Ta3Au2 (I4/mmm), (001) surface, 15.2 Å film
functional: HSE03
electron work function: 4.95 eV